Simulation summary

Task: estimate the rev-vdW-DF2//r2SCAN+rVV10 result for the reaction Mo(MeCp)(CO)2(NO) → Mo(MeCp)(CO)2(NO)* (between the inhibitors; Mo(MeCp)(CO)2(NO) = dicarbonyl(methylcyclopentadienyl)(nitrosyl)molybdenum) at a full inhibitor layer of (dimethylamino)trimethylsilane (bound by SiMe3(NMe2) → SiC5H14N* + ½ H2; 2.0 per nm²) on bare Mo(110) slab (1.54 nm² cell) (remark: not checked against measurements; the inhibitors move aside, over an unknown barrier).
Answer: reaction energy (from the separated reactants to the adsorbed products) -5.08 eV

Q: What does RPBE//rev-vdW-DF2 give for CH3CH2C* dissociation to CH3CHC* + H* at the (10-11) surface of ruthenium (remark: not checked against measurements)?
A: The reaction energy (each species adsorbed separately) is 0.15 eV.

Q: What does HSE06-D3(BJ)//r2SCAN+rVV10 give for the reaction O-H* + Hf(NEtMe)4 → O-Hf(NEtMe)3* + HNEtMe (Hf(NEtMe)4 = tetrakis(ethylmethylamido)hafnium) at a full inhibitor layer of (dimethylamino)trimethylsilane (bound by SiMe3(NMe2) + H* → SiC3H9* + C2H7N; 2.5 per nm²) on a-HfO2 with an OH site density of 6.7 sites/nm² (1.19 nm² cell) (remark: not checked against measurements; a surface atom is drawn up, over an unknown barrier; one patch of a glass that a learned potential made)?
A: The reaction energy (from the separated reactants to the adsorbed products) is -0.41 eV.

Task: estimate the optB88-vdW//rev-vdW-DF2 result for the elementary step HCO* + * → CH* + O* on Al3Ta(110) with Al termination (remark: not checked against measurements).
Answer: reaction energy (each species adsorbed separately) -1.77 eV

Task: estimate the RPBE//rev-vdW-DF2 result for the reaction SiHN(C(CH3)(NCH(CH3)2))(CH(CH3)2)* → iPr-amd* + SiH* on Co(0001) (iPr-amd: N,N'-diisopropylacetamidinate) (remark: not checked against measurements).
Answer: reaction energy (each species adsorbed separately) 0.43 eV

Task: estimate the RPBE//rev-vdW-DF2 result for SiCl2N(C(CH3)(NCH3))(CH3)* → Me-amd* + SiCl2* on the Si-terminated NiSi2(111) surface (Me-amd: N,N'-dimethylacetamidinate) (remark: not checked against measurements).
Answer: reaction energy (each species adsorbed separately) -0.10 eV

Q: What does r2SCAN+rVV10 give for the reaction Ru(EtCp)2 → Ru(EtCp)* + EtCp* (Ru(EtCp)2 = bis(ethylcyclopentadienyl)ruthenium) on Cu2O(100) slab with 5.6 bridge-bonded OH per nm² (native Cu oxide model) (1.43 nm² cell) (remark: not checked against measurements)?
A: The reaction energy (from the separated reactants to the adsorbed products) is 1.58 eV.

Task: estimate the optB88-vdW//rev-vdW-DF2 result for CCCHCHCHCO* dissociation to CCHCHCHCC* + O* at the (111) surface of copper (remark: not checked against measurements).
Answer: reaction energy (each species adsorbed separately) 0.35 eV